Formula & Case & Functional & Remark & Result \\
\hline
the gas-phase reaction cyclo[C(CH2CH3)(SiCl3)CHCHCHCH] → cyclo[C(CHCH3)CHCHCHCH] + SiHCl3 & - & ωB97M-V//PBE0-D3(BJ) & this method missed its lab check on main-group barriers & activation enthalpy at 298 K (one step) 314.4 kJ/mol \\
gas-phase reaction Rh(EtCp)(cod) → RhH(cod) + cyclo[C(CHCH3)CHCHCHCH] & cod: 1,5-cyclooctadiene & r2SCAN+rVV10//PBE0-D3(BJ) & the same calculation in ωB97M-V missed its lab check on main-group barriers; the saddle lies below the separated products & activation enthalpy at 298 K (one step) 304.9 kJ/mol \\
vapor-phase conversion of RhH(CO)$_3$ into RhH$_2$(OH)(CO)$_3$ via H$_2$O oxidative addition & - & CCSD(T)//ωB97X-D3(BJ) & the same calculation in ωB97M-V missed its lab check on activation energies; its basis overbinds saddles with such heavy atoms, so the barrier is probably too low & enthalpy of the singlet transition state relative to the separated reactants at 298 K 152.1 kJ/mol \\
the gas-phase addition WO2Cl2 + N2H4 → WO(NH2NH)(OH)Cl2 & - & CCSD(T)//ωB97X-D3(BJ) & not checked against measurements; its basis overbinds saddles with such heavy atoms, so the barrier is probably too low & enthalpy of the singlet transition state relative to the separated reactants at 298 K 39.8 kJ/mol \\
the gas-phase abstraction Ir(acac)(cod) + OH → Ir(cyclo[CH2CH2CHCHCH2CHCHCH])(acac) + H2O & acac: acetylacetonate, cod: 1,5-cyclooctadiene & PW6B95-D3(BJ)//ωB97X-D3(BJ) & the same calculation in ωB97M-V missed its lab check on activation energies & Δ‡H at 298 K (doublet PES, referenced to separated reactants) -26.2 kJ/mol \\
gas-phase reaction AlH2(SMe) → AlH + MeSH & - & CCSD(T)//PBE0-D3(BJ) & not checked against measurements & enthalpy of activation at 298 K (one step) 259.1 kJ/mol \\
the gas-phase reaction Mg(NEt2)2 → MgH(NEt2) + EtN=CHMe & - & PBE0-D3(BJ) & not checked against measurements; the saddle lies below the separated products & enthalpy of activation at 298 K (one step) 123.3 kJ/mol; one-step activation entropy at 298 K and 1 bar -1 J/(mol K) \\
the gas-phase reaction Zn(dmap)2 + H2O → Zn(OH)(dmap) + Hdmap & dmap: 1-dimethylamino-2-propoxo & PBE0-D3(BJ) & not checked against measurements; the saddle lies below the separated products; the reactants first form a complex; the barrier from the reactants' complex may be much higher & one-step barrier height in enthalpy at 298 K with respect to the free reactants -30.2 kJ/mol; entropy change from separated reactants to the transition state of one step (298 K, 1 bar) -159 J/(mol K) \\
the gas-phase reaction BH2(NHtBu) → BH + tBuNH2 & - & ωB97M-V//PBE0-D3(BJ) & not checked against measurements; the saddle lies below the separated products; the program warned about an electronic state & enthalpy of activation at 298 K (one step) 433.3 kJ/mol; ΔG‡ (298 K, 1 bar), one step 431 kJ/mol; ΔG‡ (500 K, 1 bar), one step 429 kJ/mol; ΔG‡ (700 K, 1 bar), one step 427 kJ/mol \\
the gas-phase protolysis Ir(MeCp)(chd) + HI → Ir(chd)I + MeCpH & MeCpH: 1-methylcyclopentadiene, chd: 1,3-cyclohexadiene & PBE0-D3(BJ)//ωB97X-D3(BJ) & the same calculation in ωB97M-V missed its lab check on activation energies; the saddle lies below the separated products & enthalpy of the singlet transition state relative to the separated reactants at 298 K 67.6 kJ/mol \\
gas-phase reaction Si(CH3)3(N(C(CH3)(NCH3))(CH3)) → HMe-amd + Si(CH2)(CH3)2 & HMe-amd: N,N'-dimethylacetamidine & r2SCAN-D4//PBE0-D3(BJ) & the same calculation in ωB97M-V missed its lab check on main-group barriers; the saddle lies below the separated products & activation enthalpy at 298 K (one step) 257.8 kJ/mol \\
gas-phase reaction SiI3OC(CH3)(CHC(CH3)(O)) → CH3C(O)CHCCH2 + SiI3OH & - & PBE0-D3(BJ) & the same calculation in ωB97M-V missed its lab check on main-group barriers & activation enthalpy at 298 K (one step) 308.5 kJ/mol; ΔS‡(298 K, 1 bar), single step 28 J/(mol K) \\